compound  symmetry  system  functional  result  observed
(110)-oriented L21 TiCo2Sn surface  -  8.6-Å-thick slab  PBE  work function Φ 4.24 eV  -
YH3O3  P63/m  -  MACE-MPA-0 (machine-learned potential)  heat of formation -2.10 eV per atom  formation enthalpy -1413 kJ/mol (298 K)